{"compound": "zinc-blende gallium phosphide", "system": "H(i) center, charge 0, spin 1/2, about C3v symmetry, nucleus: P with 4 Ga at 2.36 to 2.37 Å, 2.37 Å from the atom with the most spin, mean of 3 alike", "method": "PBEsol on HSE06 geometries", "remark": "this charge is never the stable one; the isotropic part lacks core polarization; in a test radical the isotropic part was over 25% off the all-electron value", "isotropic ³¹P hyperfine coupling a [MHz]": 68.3, "axial ³¹P hyperfine coupling b (A∥ = a + 2b) [MHz]": 11.4}